Calculated properties

elementary step RuCl₂(CO)₂* + * → RuCl(CO)₂* + Cl* on Ru(0001)
functional: RPBE//rev-vdW-DF2
remark: this method puts whole depositions too far uphill
reaction energy E_rxn, non-interacting separate adsorbates: -0.10 eV

hydroxyl-terminated monoclinic-phase ZrO₂(1̄11) carrying 4.5 bridging OH groups per nm², etch step *Zr + *OH + HCl(g) → *Zr-Cl + H2O(g) (HCl turning OH into H2O), lateral cell area of 1.33 nm²
functional: ωB97M-V//r2SCAN+rVV10
remark: not checked against measurements
ΔE_rxn (separated reactants → separated products): -0.50 eV
energy of the separated products relative to the separated reactants, at the most favourable site found: -0.67 eV
energy change from the separated reactants to the products as adsorbed, desorption not included: -1.76 eV
E_des(product): 1.26 eV

elementary step MoCl₂* + H* → MoCl* + HCl* on β-Mo₂N(001) with mixed Mo/N termination
functional: RPBE//rev-vdW-DF2
remark: this method puts whole depositions too far uphill
reaction energy E_rxn, non-interacting separate adsorbates: 1.97 eV

elementary step MoOI₃* + * → MoOI₂* + I* on Mo(110)
functional: r2SCAN+rVV10//rev-vdW-DF2
remark: this method puts whole depositions too far uphill
reaction energy E_rxn, non-interacting separate adsorbates: -0.24 eV

amorphous MoO₃ with 4.1 × 10¹⁴ OH/cm² (model of Mo native oxide), reaction O-H* + Ru(EtCp)(NC4H4) → O-Ru(EtCp)* + pyrrole (Ru(EtCp)(NC4H4) = (ethylcyclopentadienyl)(pyrrolyl)ruthenium), lateral cell area: 1.46 nm²
functional: rev-vdW-DF2//r2SCAN+rVV10
remark: not checked against measurements; one patch of a glass that a learned potential made
ΔE_rxn (separated reactants → separated products): -0.43 eV

CH₃F(ads) → CH₃(ads) + F(ads) on Al-terminated γ-TiAl(110)
functional: RPBE//rev-vdW-DF2
remark: not checked against measurements
reaction energy E_rxn, non-interacting separate adsorbates: -1.62 eV

elementary step CH₃C(N)(O)N* + * → CH₃C(O)N* + N* on Cu(111)
functional: r2SCAN+rVV10//rev-vdW-DF2
remark: not checked against measurements
reaction energy E_rxn, non-interacting separate adsorbates: -1.26 eV

otherwise clean Si₀.₅Ge₀.₅(001)-(2×1) coherently strained to Si (−2.0% strain), reaction SiH2CH3* → SiH(CH3)* + H* (decomposition of an adsorbed fragment; the group's H moves to a surface Si atom that is three or more bonds from its site, and its Si atom bonds to a surface Ge atom that is two bonds from its site) at the two atoms of one dimer (Si-SiH2CH3 and Si-H), 2.36 nm² slab cell
functional: HSE06-D3(BJ)//r2SCAN+rVV10
remark: not checked against measurements; a state with two lone dangling bonds may have a lower, spin-polarized form; one random arrangement of the alloy
reaction energy (ΔE_rxn): -0.14 eV

the reaction Ti(N(CH3)2)2(NH2)Cl2* → Ti(N(CH3)2)2(HCl)(NH)Cl* on N/Ti-terminated TiN(100)
functional: RPBE//rev-vdW-DF2
remark: this method puts whole depositions too far uphill
reaction energy E_rxn, non-interacting separate adsorbates: 1.33 eV

bromine transfer from adsorbed SiBrI to the Si-terminated TiSi(210) surface (b < c < a setting) to form adsorbed SiI
functional: rev-vdW-DF2
remark: not checked against measurements
reaction energy E_rxn, non-interacting separate adsorbates: 0.09 eV

α-cristobalite SiO₂(101) with 4.9 single Si-OH groups per nm², reaction O-Hf(NEt2)3* + H → O-Hf(NEt2)2(NEtCHMe)* + H2 (hydrogen abstraction by a radical; following O-H* + Hf(NEt2)4 → O-Hf(NEt2)3* + HNEt2; the grafted Hf is bonded to one O and one OH of the surface), 1.63 nm² slab cell
functional: rev-vdW-DF2//r2SCAN+rVV10
remark: not checked against measurements
ΔE_rxn from the separated reactants to the separated products: -0.89 eV
E_rxn with the gaseous product still adsorbed, relative to the separated reactants: -0.94 eV
energy required to desorb the gaseous product: 0.04 eV

amorphous Al2O3 with 7.2 OH per nm², reaction [C4H9O3P]H* + MoO2Cl2 → [C4H9O3P]MoOCl2(OH)* at a full inhibitor layer of butylphosphonic acid (bound by BuPO3H2 + OH* → PC4H10O3* + H2O; 5.4 per nm²), 1.11 nm² cell
functional: r2SCAN+rVV10
remark: not checked against measurements; one patch of a glass that a learned potential made; the reference layer relaxed to a lower form; the slab has a lower form
final-state energy with products adsorbed, relative to reactants at infinite separation: -0.11 eV

Na₂Si₂O₅ in the amorphous state, reaction Na-O + H2O → Na-OH + H-O of one molecule with one Na-O bond, at a representative 2.33 Å Na–O bond, with the attacked Na coordinated by 5 O, and the leaving O by 1 Si and 3 Na at 94°, 101° and 113° to that bond
functional: r2SCAN+rVV10
remark: this method missed its lab check on reaction energies; a learned potential made the glass; other bonds change too; the search is unsure in glasses with a metal; the attacked bond doesn't fully break
energy change on reaction, starting from the free gas and the gas-free glass (negative when favoured): 0.38 eV

OH/NH-covered β-Si₃N₄(0001), with 6.0 OH nm⁻² and 6.0 NH nm⁻², reaction O-H* + Ru(EtCp)2 → O-Ru(EtCp)* + EtCpH (Ru(EtCp)2 = bis(ethylcyclopentadienyl)ruthenium) at a full inhibitor layer of (dimethylamino)trimethylsilane (bound by SiMe3(NMe2) + H* → SiC3H9* + C2H7N; 2.0 per nm²), less one molecule per cell,, lateral cell area: 1.50 nm²
functional: HSE06-D3(BJ)//r2SCAN+rVV10
remark: not checked against measurements; the slab has a lower form
final-state energy with products adsorbed, relative to reactants at infinite separation: 0.26 eV
ΔE_rxn (separated reactants → separated products): 1.80 eV

CHCOH* → COH* + CH* on Ni(111)
functional: RPBE//rev-vdW-DF2
remark: not checked against measurements
reaction energy E_rxn, non-interacting separate adsorbates: -0.02 eV

the reaction HCO* → CH* + O* on Al/Ni-terminated NiAl(110)
functional: optB88-vdW//rev-vdW-DF2
remark: not checked against measurements
reaction energy E_rxn, non-interacting separate adsorbates: -1.11 eV